According to PBE, MnS2 (space group Pnnm) (+0.75% [100] uniaxial strain) has a density of states within about 0.2 eV of the Fermi energy of 0.234 states/eV per atom and a maximum local spin moment of 1.293 μ_B. When unstrained MnS2 (pyrite, Pa-3) is measured, the ordered moment is 5 μB (for Mn). At the r²SCAN level, NiRh2O4 (space group Fd-3m) (remark: not the ground state) shows a density of states within about 0.4 eV of the Fermi energy of 0.584 states/eV per atom and a maximum local spin moment of 1.483 μ_B.